Formula & Symmetry & Theory & Volume [Å³/atom] \\
\hline
Fe2BeB2 & P4/mbm & DFT (r2SCAN) & 7.8 \\
Sr5CaSi2O10 & P4/mcc & hybrid DFT (HSE06) & 14.0 \\